DFT results

Compound; Space group; Case; Method; Remark; Result
Pd2Pt2Al; C2/m; -; EAM (force field); without LO-TO splitting; highest zone-center phonon 292 cm⁻¹
PbSi3Ge4; R3m; (0001) plane strained biaxially by -2.25%; PBEsol; -; volume 22.8 Å³ per atom